First-principles data

formula, symmetry, functional, computed width of the largest electronic gap close to EF [eV], computed energy separation between the highest filled and lowest empty states [eV]
triclinic Al1 As1 Ge1 Sr2, "P-1, No. 2", HSE06, 0.603, 0.603